Calculated properties

compound & functional & lowest ω_opt(Γ) (< 0 if imaginary) [cm⁻¹] \\
\hline
Li6MgCl8 Suzuki phase & MACE-MPA-0 (machine-learned potential) & 96.40 \\